First-principles data

| Formula | System | Functional | Remark | Result |
|---|---|---|---|---|
| Cu2O(100) with 5.6 bridging OH per nm² (a model of copper's native oxide) | reaction Ru(acac)2(CO)2 → Ru(acac)(CO)2* + acac* (Ru(acac)2(CO)2 = bis(acetylacetonato)dicarbonylruthenium), 1.43 nm² cell, gas at 10 Pa | transition-state theory on r2SCAN+rVV10 | this method missed its lab check on sticking probabilities; a lower path may exist; with estimated vibrations | log10 A (s⁻¹), reaction from the adsorbed state, 250 °C 11.9; log10[k(250 °C)/s⁻¹] for the adsorbed precursor state reacting 0.6 |
| bare Ru(0001) | reaction HfCp(NMe2)3 → Hf(C5H5)(NMe2)2* + NMe2* (HfCp(NMe2)3 = (cyclopentadienyl)tris(dimethylamido)hafnium) at a full inhibitor layer of pivalic acid (bound by tBuCOOH → C5H9O2* + ½ H2; 3.8 per nm²), less one molecule per cell,, 1.57 nm² cell, gas at 10 Pa | transition-state theory on r2SCAN+rVV10 | not checked against measurements; the inhibitors move aside, over an unknown barrier; with estimated vibrations | log10 A (s⁻¹), reaction from the adsorbed state, 250 °C 8.4; log10[k(250 °C)/s⁻¹] for the adsorbed precursor state reacting -7.3 |
| clean (100) surface of TiN | reaction [C5H4N]* + MoF6 → F* + [C5H4N]MoF5* at a full inhibitor layer of pyridine (bound by pyridine → C5H4N* + ½ H2; 4.5 per nm²), less one molecule per cell,, 1.78 nm² supercell, gas pressure 10 Pa | transition-state theory on r2SCAN+rVV10 | not checked against measurements; from a constrained structure, not a true saddle; its electronic state is in doubt; the adsorbed precursor is ionized, so this holds only at about one per cell; the constraint may raise the top; the top lies beyond the product, and no barrier on the way was located; with estimated vibrations | log10 A (s⁻¹), reaction from the adsorbed state, 400 °C 11.8 |
| amorphous Ta2O5 (4.7 OH/nm²) after dissociative adsorption of MoCl5 to MoCl4* and Cl* (one surface O transferred to Mo in the relaxed product) | reaction MoOCl4* + H2 → MoHCl4(OH)*, 1.27 nm² supercell, gas pressure 10 Pa | transition-state theory on r2SCAN+rVV10 | not checked against measurements; a higher saddle may lie on the way; one patch of a glass that a learned potential made; the precursor's own reaction is doubtful; the reference surface relaxed to a lower form; the slab has a lower form; with estimated vibrations | log10 A (s⁻¹), reaction from the adsorbed state, 250 °C 10.1; log10[k(250 °C)/s⁻¹] for the adsorbed precursor state reacting -7.3 |
| amorphous Si3N4 with 4.3 NH2 and 4.3 NH per nm² | reaction N-H* + Mo(MeCp)(CO)2(NO) → N-Mo(CO)2(NO)* + MeCpH (Mo(MeCp)(CO)2(NO) = dicarbonyl(methylcyclopentadienyl)(nitrosyl)molybdenum) at a full inhibitor layer of acetic acid (bound by AcOH + NH2* → C2H3O2* + NH3; 4.3 per nm²), less one molecule per cell,, 1.16 nm² cell, gas at 10 Pa | transition-state theory on r2SCAN+rVV10 | not checked against measurements; its edge-sharing tetrahedra may be unusually reactive; one patch of a glass that a learned potential made; the slab has a lower form; with estimated vibrations | log10 A (s⁻¹), reaction from the adsorbed state, 250 °C 11.7; log10[k(250 °C)/s⁻¹] for the adsorbed precursor state reacting -9.2 |
| amorphous HfO2 film surface with an areal OH density of 6.7/nm² | reaction O-H* + HfCp2Me2 → O-Hf(C5H5)Me2* + CpH (HfCp2Me2 = bis(cyclopentadienyl)dimethylhafnium) at a full inhibitor layer of trimethoxy(propyl)silane (bound by Si(nPr)(OMe)3 + H* → SiC5H13O2* + CH4O; 2.5 per nm²), 1.19 nm² supercell, gas pressure 10 Pa | transition-state theory on r2SCAN+rVV10 | not checked against measurements; from a constrained structure, not a true saddle; one patch of a glass that a learned potential made; other bonds change too; with estimated vibrations | log10 A (s⁻¹), reaction from the adsorbed state, 250 °C 11.3; log10[k(250 °C)/s⁻¹] for the adsorbed precursor state reacting -25.4 |
| Si0.5Ge0.5(100)-(2×1) with the dangling bond of each dimer atom saturated by one Cl | reaction Si2H6 → SiH2(SiH3)* + H* (opening one of the surface's Si-Ge bonds), 1.22 nm² supercell, gas pressure 10 Pa | transition-state theory on r2SCAN+rVV10 | this method missed its lab check on sticking probabilities; a lower path may exist; a lower, reacted state exists; one random arrangement of the alloy; with estimated vibrations | log10 A (s⁻¹), reaction from the adsorbed state, 250 °C 11.1; log10[k(250 °C)/s⁻¹] for the adsorbed precursor state reacting -7.1 |
| amorphous SiO2 film surface with an areal OH density of 4.1/nm² | reaction O-[C3H9Si]* + MoO2Cl2 → O-MoO2Cl* + [C3H9Si]Cl at a full inhibitor layer of hexamethyldisilazane (bound by SiMe3(NHSiMe3) + H* → SiC3H9* + SiC3H11N; 2.8 per nm²), less one molecule per cell,, 1.45 nm² supercell, gas pressure 10 Pa | transition-state theory on r2SCAN+rVV10 | not checked against measurements; one patch of a glass that a learned potential made; the slab has a lower form; with estimated vibrations | log10 A (s⁻¹), reaction from the adsorbed state, 400 °C 12.3; log10[k(400 °C)/s⁻¹] for the adsorbed precursor state reacting 2.1 |
| bare TiSi2 (C54) (001) | reaction MoCp2H2 → MoH2(C5H5)* + C5H5* (MoCp2H2 = bis(cyclopentadienyl)dihydridomolybdenum), 1.57 nm² supercell, gas pressure 10 Pa | transition-state theory on r2SCAN+rVV10 | this method missed its lab check on sticking probabilities; a higher saddle may lie on the way; other bonds change too; the adsorbed molecule has a nearly broken bond; the slab has a lower form; with estimated vibrations | log10 A (s⁻¹), reaction from the adsorbed state, 250 °C 13.6; log10[k(250 °C)/s⁻¹] for the adsorbed precursor state reacting 2.2 |
| bare Mo(110) | reaction BuPO3H2 → PC4H11O2* + O* (BuPO3H2 = butylphosphonic acid), 1.12 nm² cell, gas at 10 Pa | transition-state theory on r2SCAN+rVV10 | this method missed its lab check on sticking probabilities; with estimated vibrations | log10 A (s⁻¹), reaction from the adsorbed state, 250 °C 12.9; log10[k(250 °C)/s⁻¹] for the adsorbed precursor state reacting 5.2 |
| clean copper (111) surface | reaction [C6H6N]* + TaCl5 → Cl* + [C6H6N]TaCl4 at a full inhibitor layer of aniline (bound by aniline → C6H6N* + ½ H2; 5.4 per nm²), 1.48 nm² supercell, gas pressure 10 Pa | transition-state theory on r2SCAN+rVV10 | not checked against measurements; a lower path may exist; an inhibitor lifts off the surface, over an unknown barrier; from a constrained structure, not a true saddle; the top may be a constrained point on the way into the layer; with estimated vibrations | log10 A (s⁻¹), reaction from the adsorbed state, 400 °C 12.8; log10[k(400 °C)/s⁻¹] for the adsorbed precursor state reacting -35.1 |
| dimerized Si(100)-(2×1) surface saturated with one H atom per dimer atom | reaction Si-H* + Si2Cl6 → Si-Si(SiCl3)Cl2* + HCl, 1.18 nm² supercell, gas pressure 10 Pa | transition-state theory on r2SCAN+rVV10 | this method missed its lab check on sticking probabilities; with estimated vibrations | log10 A (s⁻¹), reaction from the adsorbed state, 250 °C 12.7; log10[k(250 °C)/s⁻¹] for the adsorbed precursor state reacting -4.9 |
| w-CoO(0001) with a bridging OH density of 5.7 × 10¹⁴ cm⁻² (Co native oxide model) | reaction H2 → H* + H*, 1.40 nm² supercell, gas pressure 10 Pa | transition-state theory on r2SCAN+rVV10 | this method missed its lab check on barriers; with estimated vibrations | log10 A (s⁻¹), reaction from the adsorbed state, 250 °C 12.0; log10[k(250 °C)/s⁻¹] for the adsorbed precursor state reacting 7.4 |
| clean tungsten (110) surface | reaction Ta(NtBu)(NMe2)3 → Ta(NtBu)(NMe2)2* + NMe2* (Ta(NtBu)(NMe2)3 = (tert-butylimido)tris(dimethylamido)tantalum), 1.13 nm² supercell, gas pressure 10 Pa | transition-state theory on r2SCAN+rVV10 | this method missed its lab check on sticking probabilities | log10 A (s⁻¹), reaction from the adsorbed state, 250 °C 13.3; log10[k(250 °C)/s⁻¹] for the adsorbed precursor state reacting 10.8 |
| amorphous TiO2 film surface with an areal OH density of 4.1/nm² | reaction HfCp2Me2 → Hf(C5H5)2Me* + Me* (HfCp2Me2 = bis(cyclopentadienyl)dimethylhafnium), 1.46 nm² supercell, gas pressure 10 Pa | transition-state theory on r2SCAN+rVV10 | this method missed its lab check on sticking probabilities; a lower path may exist; one patch of a glass that a learned potential made; with estimated vibrations | log10 A (s⁻¹), reaction from the adsorbed state, 250 °C 11.2; log10[k(250 °C)/s⁻¹] for the adsorbed precursor state reacting 5.7 |
| amorphous Al2O3 with 7.2 OH per nm² | reaction C2H5* + H2 → C2H6 + H* at a full inhibitor layer of iodoethane (bound by EtI + H* → C2H5* + HI; 4.5 per nm²), 1.11 nm² cell, gas at 10 Pa | transition-state theory on r2SCAN+rVV10 | this method missed its lab check on layers' densities and losses; one patch of a glass that a learned potential made; the slab has a lower form; with estimated vibrations | log10 A (s⁻¹), reaction from the adsorbed state, 250 °C 10.0; log10[k(250 °C)/s⁻¹] for the adsorbed precursor state reacting -25.0 |
| a-Si2N2O (NH2: 1.7 nm⁻², OH: 3.4 nm⁻², NH: 3.4 nm⁻²) | reaction N-H* + Ge2H6 → N-GeH2(GeH3)* + H2, 1.18 nm² supercell, gas pressure 10 Pa | transition-state theory on r2SCAN+rVV10 | this method missed its lab check on sticking probabilities; its edge-sharing tetrahedra may be unusually reactive; one patch of a glass that a learned potential made; the slab has a lower form; with estimated vibrations | log10 A (s⁻¹), reaction from the adsorbed state, 250 °C 11.1; log10[k(250 °C)/s⁻¹] for the adsorbed precursor state reacting -5.9 |